Calculated properties

Fe3In (No. 194), up-up-down spin configuration by LDA => D(E) averaged from about 0.2 eV below to about 0.2 eV above E_F 1.551 states/eV per atom, spin polarization near E_F 5.05 %, highest spin moment of any atom 2.147 μB, energy referenced to the calculation started from parallel spins 244.0 meV per Fe atom
CH4N2O (P21212), at 2 GPa by PBEsol+D3(BJ) => atomic volume 7.1 Å³/atom